Computed values

Within r²SCAN-D4//ωB97X-D3(BJ), the gas-phase dissociation ZrH(iPr)3 → ZrH(iPr)2 + iPr (remark: not checked against measurements) is found to have a bond dissociation energy at 0 K of 2.52 eV. Within DD-r²SCAN, Si on Hf's site next to W on Hf's site in monoclinic HfO2 (space group P21/c) (net spin 2 μB at charge 0 and 1 μB at charge -1, in a metastable form at charge -1) (remark: such values missed their lab check) is found to have a vertical emission energy if radiative (electron capture at charge 0) of 0.09 eV and a vertical photoionization energy (electron release from charge -1) of 2.06 eV. the reaction SiH2Cl2* → SiHCl2* + H* on Si-terminated NbSi2(10-12) precovered with 13.7 Si per nm² (1.53 nm² cell) was studied in harmonic transition-state theory on r²SCAN+rVV10//rev-vdW-DF2 (remark: the same calculation in rev-vdW-DF2 missed its lab check on clean surfaces' barriers; the layer has a lower arrangement that the search missed; the surface itself rearranges), where its log10 of the forward rate constant in s⁻¹ (200 °C) equals 5.8, its log10 of the forward rate constant in s⁻¹ (300 °C) equals 6.8, its log10 of the forward rate constant in s⁻¹ (400 °C) equals 7.6 and its log10 of the reaction probability per collision from the gas (300 °C) equals -5.4. An O atom (bonded to 2 In and 1 Ga; to 3 In and 1 Ga without the defect; 3.02 Å from the defect) at an O vacancy holding one H (charge -1; as H on metal; the missing O was bonded to 4 In; nearest metals In at 1.9 Å, In at 2.1 Å, In at 2.4 Å, In at 2.9 Å and Ga at 3.5 Å) in amorphous mixed oxide of indium, gallium and zinc in the atomic proportions 3:2:1 was studied in r2SCAN (remark: such values missed their lab check; a learned potential made the glass; it may ionize in a larger cell; metals trap two of the electrons, and in HSE06 such forms are almost never as stable as charge +1), where its quadrupole coupling C_Q of ¹⁷O equals 2.70 MHz and its field-gradient asymmetry η equals 0.70. The recoil ejection of SiF3 from the surface of α-cristobalite SiO2(101) with 4.9 F per nm², then modified (O replaced by 2 F: 3.7 per nm²) (SiF₃ launched as a whole along the outward normal, its Si having 1 bond to surface O and lying 1.02 Å below the outermost atom, 1.63 nm² surface cell, T = 0 K) was studied in r2SCAN (remark: not checked against measurements), where its frozen-atom removal energy (to take neutral SiF3 far away with every atom frozen) equals 6.39 eV. the Al(OH)₂(H₂O)-AsH₂ + H₂O₂ reaction in water (Al–As bond oxidation, cluster model of AlAs) (3 more waters included explicitly, 1 mol dm⁻³ etchant, oxidation proceeds stepwise) was studied in ωB97M-V/SMD//B3LYP-D4 (remark: this method missed its lab check; includes the metal's uptake of water; the metal may hold too few waters), where its electronic energy of the product complex relative to the separated reactants equals -458.3 kJ/mol. Within RPBE on r²SCAN geometries, Li impurity in tungsten hemicarbide (space group P3̄1m, no. 162) (chemical potentials bounded by the elemental phases or spontaneous vacancy formation, competing compounds not considered) (remark: the same calculation in r2SCAN missed its lab check) is found to have an equilibrium activation energy of diffusion by W vacancies, from its most stable site (W-rich) of 4.35 eV and an equilibrium activation energy of diffusion by W vacancies, from its most stable site (C-rich) of 4.30 eV. Within ωB97M-V//r²SCAN+rVV10, the reaction Si2H6(g) + H* → Si2H5* + H2(g) (exchange with a surface group; the molecule's Si atom gives one of its own H atoms to the leaving group, and takes the surface's) at a surface Ge atom on H-covered Ge(001)-2×1 (2.56 nm² cell) (remark: not checked against measurements) is found to have an activation barrier (from the adsorbed state) of 2.34 eV, a transition-state energy (relative to the separated reactants) of 1.84 eV, a reverse barrier (from the adsorbed products) of 2.36 eV and an overall barrier (largest rise from any state to a later one, desorption included) of 2.34 eV.